Computed values

We ran r2SCAN on a Zn atom (bonded to 4 O; 3.72 Å from the defect) at interstitial H (charge -1; as a hydroxyl; nearest metals Zn at 2.4 Å, Ga at 2.5 Å, Ga at 2.5 Å, In at 2.7 Å and Zn at 3.2 Å) in non-crystalline InGaZnO₄ (remark: such values missed their lab check; a learned potential made the glass; metals trap two of the electrons, and in HSE06 such forms are almost never as stable as charge +1; includes a lasting rearrangement of the glass) and found that its quadrupole coupling C_Q of ⁶⁷Zn is 16.1 MHz and its field-gradient asymmetry η is 0.74.